Simulation summary

DFT-r2SCAN run on YSc5InN7 (Cm), C substituting for N (site 3 of 7), 1 in 28 (remark: doubtful: the moment doesn't fit the electron count, so bands are partly filled on this k-mesh) finished: net magnetic moment of the simulation cell (spin only) = 0.667 Bohr magnetons, largest on-site spin moment = 0.230 Bohr magnetons
DFT-PBEsol run on RbScHgBr6 (P312), neutral Br monovacancy, 27-atom supercell (remark: doubtful: the moment doesn't fit the electron count, so bands are partly filled on this k-mesh) finished: net magnetic moment of the simulation cell (spin only) = 0.750 Bohr magnetons, largest on-site spin moment = 0.245 Bohr magnetons
SOGGA run on La3YSc2O9 (Cm), neutral Sc monovacancy (4-fold site), 45-atom supercell (remark: doubtful: the moment doesn't fit the electron count, so bands are partly filled on this k-mesh) finished: net magnetic moment of the simulation cell (spin only) = 1.992 Bohr magnetons, largest on-site spin moment = 0.439 Bohr magnetons
DFT-r2SCAN run on 2H-YCuO2, Cd dopant on a Cu site, 1 in every 8 substituted finished: net magnetic moment of the simulation cell (spin only) = 1.001 Bohr magnetons, largest on-site spin moment = 0.194 Bohr magnetons
PBEsol+SOC run on ZrGeO4 (I4_1/a), Cu dopant on a Ge site, 1 in every 4 substituted finished: net magnetic moment of the simulation cell (spin only) = 0.999 Bohr magnetons, largest on-site spin moment = 0.331 Bohr magnetons, largest orbital moment magnitude on any atom = 0.023 Bohr magnetons
N12 run on LuF3 (Pm-3m), neutral Lu interstitial, 32-atom cell finished: net magnetic moment of the simulation cell (spin only) = 1 Bohr magnetons
DFT-r2SCAN run on MnAs2F12, neutral F monovacancy (site 5 of 6) in a sheet, 45-atom supercell finished: net magnetic moment of the simulation cell (spin only) = 14 Bohr magnetons, largest on-site spin moment = 4.616 Bohr magnetons
DFT-PBEsol run on Mg2Cd4SeTe5 (P3m1), I substituting for Te (site 1 of 5), 1 in 15 (remark: doubtful: the moment doesn't fit the electron count, so bands are partly filled on this k-mesh) finished: net magnetic moment of the simulation cell (spin only) = 0.521 Bohr magnetons, largest on-site spin moment = 0.030 Bohr magnetons
DFT-PBEsol run on AlHfNbO6 (P42nm), neutral Nb vacancy, 36-atom cell finished: net magnetic moment of the simulation cell (spin only) = 4.946 Bohr magnetons, largest on-site spin moment = 0.890 Bohr magnetons
DFT-PBEsol run on Mg2V2O7 (C2/c), neutral O monovacancy (site 3 of 4), 44-atom supercell finished: net magnetic moment of the simulation cell (spin only) = 1.996 Bohr magnetons
TM run on wolframite-type InVO4, Na dopant on an In site, 1 in every 4 substituted (remark: doubtful: the run may have ended in a false, metastable or unconverged electronic or spin state) finished: net magnetic moment of the simulation cell (spin only) = 0.001 Bohr magnetons, largest on-site spin moment = 0.000 Bohr magnetons
DFT-r2SCAN run on L10 FePt (P4/mmm), Ga substituting for Fe, 1 in 16 (remark: doubtful) finished: net magnetic moment of the simulation cell (spin only) = 53.67 Bohr magnetons
DFT-r2SCAN run on Li8PtO6 (R-3), Mn dopant on a Li site (12-fold site), x_Mn = 6.25% finished: net magnetic moment of the simulation cell (spin only) = 4 Bohr magnetons, largest on-site spin moment = 3.293 Bohr magnetons
DFT-PBEsol run on NbCoSi (F-43m), Ni dopant on a Co site, 1 in every 16 substituted (remark: doubtful) finished: net magnetic moment of the simulation cell (spin only) = 0.444 Bohr magnetons, largest on-site spin moment = 0.034 Bohr magnetons
optB86b-vdW run on K2MgC2O6 (R-3m), Na dopant on a Mg site, 1 in every 4 substituted (remark: doubtful: the moment doesn't fit the electron count, so bands are partly filled on this k-mesh) finished: net magnetic moment of the simulation cell (spin only) = 0.699 Bohr magnetons, largest on-site spin moment = 0.030 Bohr magnetons
DFT-HSE06 run on Ag6SiSO8 (I4_1/amd), Hf dopant on an Ag site (4-fold site), 1 in every 12 substituted (remark: doubtful) finished: net magnetic moment of the simulation cell (spin only) = 0.000 Bohr magnetons, largest on-site spin moment = 0.000 Bohr magnetons
DFT-PBEsol run on tetragonal BaWO4, Ir dopant on a W site, 1 in every 4 substituted finished: net magnetic moment of the simulation cell (spin only) = 1 Bohr magnetons, largest on-site spin moment = 0.443 Bohr magnetons
DFT-r2SCAN run on Eu2SiS4 (P2_1/m), neutral Eu monovacancy (site 1 of 2), 28-atom supercell finished: net magnetic moment of the simulation cell (spin only) = 47 Bohr magnetons, largest on-site spin moment = 6.744 Bohr magnetons
DFT-HSE06 run on In5P2Sb3 (Cm), neutral P monovacancy (site 1 of 2), 40-atom supercell (remark: doubtful) finished: net magnetic moment of the simulation cell (spin only) = 0.496 Bohr magnetons, largest on-site spin moment = 0.034 Bohr magnetons
DFT-PBEsol run on orthorhombic LaYO3, Pb dopant on an Y site, 1 in every 8 substituted (remark: doubtful) finished: net magnetic moment of the simulation cell (spin only) = 0.407 Bohr magnetons, largest on-site spin moment = 0.079 Bohr magnetons
DFT-r2SCAN run on Ba2UCoO6 (Fm-3m), Ag substituting for Co, 1 in 4 finished: net magnetic moment of the simulation cell (spin only) = 9.974 Bohr magnetons, largest on-site spin moment = 2.704 Bohr magnetons
DFT-PBEsol run on moganite (SiO2), H dopant on an O site (site 1 of 3), 1 in every 24 substituted finished: net magnetic moment of the simulation cell (spin only) = 1 Bohr magnetons, largest on-site spin moment = 0.131 Bohr magnetons
DFT-r2SCAN run on SrBi2O6 (P-31m), Co dopant on a Bi site, 1 in every 6 substituted finished: net magnetic moment of the simulation cell (spin only) = 2 Bohr magnetons, largest on-site spin moment = 1.365 Bohr magnetons
DFT-r2SCAN run on InAl3P3Sb (R3m), Zn dopant on an Al site (next to 4 P), 1 in every 12 substituted (remark: doubtful: the moment doesn't fit the electron count, so bands are partly filled on this k-mesh) finished: net magnetic moment of the simulation cell (spin only) = 0.556 Bohr magnetons, largest on-site spin moment = 0.068 Bohr magnetons
optB88-vdW run on ScZrRuIn (P4mm), Hf substituting for Sc, 1 in 8 (remark: doubtful) finished: net magnetic moment of the simulation cell (spin only) = 0.001 Bohr magnetons, largest on-site spin moment = 0.000 Bohr magnetons
DFT-r2SCAN run on HfNb2TiO8 (C2), neutral O monovacancy (next to 2 Nb and 1 Ti), 36-atom supercell (remark: doubtful) finished: net magnetic moment of the simulation cell (spin only) = 1.912 Bohr magnetons
BEEF-vdW run on K4ThO4 (C2/m), neutral K vacancy (5-fold site), 27-atom cell finished: net magnetic moment of the simulation cell (spin only) = 1 Bohr magnetons, largest on-site spin moment = 0.135 Bohr magnetons
r2SCAN+rVV10 run on stannite Cu2CdSnSe4 (I-42m), Co dopant on a Cu site, 1 in every 8 substituted (remark: doubtful: the moment doesn't fit the electron count, so bands are partly filled on this k-mesh) finished: net magnetic moment of the simulation cell (spin only) = 2.37 Bohr magnetons, largest on-site spin moment = 2.208 Bohr magnetons
r2SCAN0 run on tetragonal LaVO4 (I4_1/amd), Li dopant on a vanadium site, 1 in every 6 substituted finished: net magnetic moment of the simulation cell (spin only) = 4 Bohr magnetons, largest on-site spin moment = 0.815 Bohr magnetons
DFT-PBEsol run on Ta2VO6 (P42/mnm), Ti substituting for Ta, 1 in 8 (remark: not the ground state) finished: net magnetic moment of the simulation cell (spin only) = 11 Bohr magnetons, largest on-site spin moment = 1.839 Bohr magnetons
DFT-PBEsol run on Fr2ScAgCl6 (I4/mmm), O dopant on a Cl site, 1 in every 18 substituted finished: net magnetic moment of the simulation cell (spin only) = 1 Bohr magnetons, largest on-site spin moment = 0.157 Bohr magnetons
r2SCAN+rVV10 run on In2GaTeSe2, neutral Ga monovacancy (next to 1 In, 2 Se and 1 Te) in a sheet, 36-atom supercell (remark: doubtful: the moment doesn't fit the electron count, so bands are partly filled on this k-mesh) finished: net magnetic moment of the simulation cell (spin only) = 0.500 Bohr magnetons, largest on-site spin moment = 0.075 Bohr magnetons